DFT results

crystal & space group & system & functional & remark & result \\
\hline
TaRh4Al5 & P4/mmm & (110) surface, 6.2 Å film & PBEsol & - & calculated band gap E$_{g}$ 0.00 eV \\
body-centered cubic Mo & - & - & r2SCAN+D3(BJ) & - & electronic density of states near the Fermi level (within about 0.4 eV) 0.615 states/eV per atom \\
LiCa2ReO6 & C2/m & neutral Li vacancy, 40-atom cell & PBE0-1/3 & - & total spin magnetic moment of the cell 1 μ_B; largest local magnetic moment (spin contribution) 0.134 μ_B \\
BiLaCa$_{2}$O$_{6}$ & R$\bar{3}$, no. 148 & (11$\bar{2}$0) surface, film thickness 6.0 Å & SOGGA & - & IP 5.57 eV \\
Sn$_{4}$Ge$_{4}$S$_{3}$Se$_{5}$ & Pm, no. 6 & N$_{\mathrm{S}}$ center (site 2 of 3), sublattice concentration 1/6 & r2SCAN+rVV10 & - & ΔE$_{sub}$ 2.33 eV \\
huanzalaite (WMgO$_{4}$) & - & In$_{\mathrm{W}}$ center, sublattice concentration 1/4 & r2SCAN+rVV10 & - & ΔE$_{sub}$ 9.22 eV \\
SnCdPbTe$_{3}$ & Imm2, no. 44 & (010) surface, film thickness 6.3 Å & PBEsol & - & calculated band gap E$_{g}$ 0.00 eV \\
face-centered cubic Au & - & Ge$_{\mathrm{Au}}$ center, sublattice concentration 1/27 & HSE12 & doubtful & electronic density of states near the Fermi level (within about 0.4 eV) 0.206 states/eV per atom \\
Pt$_{3}$TaCa$_{2}$Ge$_{4}$ & P$\bar{4}$m2, no. 115 & neutral Va$_{\mathrm{Pt}}$ center (5-fold site), 30-atom simulation cell & WC & - & electronic density of states near the Fermi level (within about 0.4 eV) 0.424 states/eV per atom \\
GaAgTe$_{2}$ & R3m, no. 160 & (11$\bar{2}$0) surface, film thickness 11.1 Å & PBEsol & - & specific surface energy 0.19 J m⁻² \\
Ag$_{2}$TiHf & P4mm, no. 99 & (110) surface, film thickness 4.7 Å & r²SCAN & - & specific surface energy 1.65 J m⁻² \\
SrH$_{2}$PbO$_{2}$Br$_{2}$ & Cm, no. 8 & - & HSE06 & - & calculated band gap E$_{g}$ 4.24 eV \\